At the DFT-PBEsol level, Fe4Pt3Ni (Pmmm) (lattice fixed to that of Fe4Co3Ni) shows a nearest-neighbor distance averaged over all atoms of 2.374 Å and an avg. 1NN shell distance (Pt site) of 2.565 Å.

At the DFT-PBEsol level, Ni2Co3 (I4/mmm) (lattice fixed to that of Rh2Co3) shows a nearest-neighbor distance averaged over all atoms of 2.519 Å and an average distance from the Ni site to its 12 nearest neighbors of 2.563 Å.

According to DFT-r2SCAN, Si3GeC6 (Cm) (+2.4% [100] uniaxial strain, lateral dimensions fixed) has a nearest-neighbor distance averaged over all atoms of 1.736 Å, a minimum first-shell distance around Si of 1.881 Å and a maximum distance from Si to its first-shell neighbors of 2.000 Å.

At the DFT-r2SCAN level, WRu3 (Imm2) (-4.5% [001] uniaxial strain, lateral dimensions fixed) shows a nearest-neighbor distance averaged over all atoms of 2.642 Å, a minimum first-shell distance around Ru of 2.639 Å and a maximum distance from Ru to its first-shell neighbors of 2.747 Å.

At the DFT-r2SCAN level, Hf2IrRhPd2Ga2 (P-4m2) (lattice fixed to that of Hf2IrRhCo2Ga2) shows a nearest-neighbor distance averaged over all atoms of 2.669 Å and an average distance from the Pd site to its 8 nearest neighbors of 2.671 Å.

According to DFT-r2SCAN, WC-type niobium nitride (sheared by +0.75% between the [1-100] and [0001] axes) has a nearest-neighbor distance averaged over all atoms of 2.222 Å, a minimum first-shell distance around N of 2.222 Å and a maximum distance from N to its first-shell neighbors of 2.239 Å.

According to DFT-r2SCAN, AuNiO2 (C2/c) (on the lattice of AgNiO2) has a nearest-neighbor distance averaged over all atoms of 1.941 Å and an average distance from the Au site to its 2 nearest neighbors of 2.059 Å.

At the DFT-PBEsol level, W2TiTa2C5 (R3m) (lattice fixed to that of Cr2TiTa2C5) shows a nearest-neighbor distance averaged over all atoms of 2.130 Å and an average distance from the W site to its 6 nearest neighbors of 2.131 Å.

At the DFT-r2SCAN level, Sn2SeTe (P4/mmm) (on the lattice of Ge2SeTe) shows a nearest-neighbor distance averaged over all atoms of 2.903 Å and an average distance from the Sn site to its 6 nearest neighbors of 2.904 Å.

At the DFT-r2SCAN level, Al2Si2O7 (Fd-3m) (lattice fixed to that of Sc2Si2O7) shows a nearest-neighbor distance averaged over all atoms of 1.856 Å and an average distance from the Al site to its 2 nearest neighbors of 2.014 Å.

At the DFT-HSE06 level, SrPbMgH6 (P3m1) (lattice fixed to that of BaSrMgH6) shows a nearest-neighbor distance averaged over all atoms of 2.056 Å and an average distance from the Pb site to its 12 nearest neighbors of 2.814 Å.

At the DFT-PBEsol level, RaFe2Bi2 (I4/mmm) (on the lattice of RaMn2Bi2) shows a nearest-neighbor distance averaged over all atoms of 2.931 Å and an average distance from the Fe site to its 4 nearest neighbors of 2.720 Å.

According to DFT-HSE06, Sr2SnH8 (C2/m) (+2% (001) biaxial strain, out-of-plane dimension fixed) has a nearest-neighbor distance averaged over all atoms of 2.063 Å, a minimum first-shell distance around H of 1.782 Å and a maximum distance from H to its first-shell neighbors of 2.442 Å.

According to DFT-r2SCAN, Mg4Ta2Ni3Pd3 (P4/mmm) (lattice fixed to that of Mg4Ta2Pd3Pt3) has a nearest-neighbor distance averaged over all atoms of 2.718 Å and an average distance from the Ni site to its 12 nearest neighbors of 2.824 Å.

According to DFT-r2SCAN, gamma-Ti3O5 (C2/c) (+1.5% shear strain between [010] and [100]) has a nearest-neighbor distance averaged over all atoms of 1.946 Å, a minimum first-shell distance around O of 1.882 Å and a maximum distance from O to its first-shell neighbors of 2.177 Å.

According to r²SCAN+D3(BJ), ruthenium(III) iodide (P63/mcm) (sheared by +3% between the [0001] and [1-100] axes) has a nearest-neighbor distance averaged over all atoms of 2.684 Å, a minimum first-shell distance around Ru of 2.683 Å and a maximum distance from Ru to its first-shell neighbors of 2.688 Å.